Simulation summary

At the PBE+U level, Cs2MnPdCl6 (I4/mmm) shows a net magnetic moment μ of 0.00 μB per atom.

At the r²SCAN+rVV10 level, CuHgSeBr (Pmma) shows a net magnetic moment μ of 0.00 μB per atom.